First-principles data

formula	case	theory	remark	charge state stable throughout the band gap of amorphous InGaZnO4 [e]
substitutional Ti on an Ga site near the amorphous Al2O3/amorphous InGaZnO4 interface	2.2 Å into the a-InGaZnO4 from interface 1	HISS	one site in one model; shallow levels aren't counted	1
V_O near the a-SiO2/a-InGaZnO4 interface	6.3 Å into the a-InGaZnO4 from interface 2	HSE06	one site in one model; shallow levels aren't counted; a lower structure may be missing	2
interstitial H atom in the vicinity of the a-HfO2/a-InGaZnO4 interface	depth of 6.8 Å in amorphous InGaZnO4 from interface 1, 1 O neighbor(s) in charge state +1, 1 O neighbor(s) in charge state -1	TASK	one site in one model; shallow levels aren't counted	1